{"formula": "elementary step cyclo[CCHCHCHCH]* + O* -> cyclo[CCCHCHCH]* + OH* on the Ru(101̄1) surface", "xc": "rev-vdW-DF2", "remark": "this method missed its lab check", "E_act vs. separately adsorbed reactants [eV]": 1.53}
{"formula": "Mo(110) surface reaction step MoBr₄(s) + BH₂(s) → MoBr₃(s) + BH₂Br(s), with (s) denoting an adsorbed surface species", "xc": "r2SCAN+rVV10//rev-vdW-DF2", "remark": "the same calculation in rev-vdW-DF2 missed its lab check; only an estimate, as no saddle converged; a reactant or product has no intact minimum; further bonds break past the saddle", "E_act vs. separately adsorbed reactants [eV]": 0.78}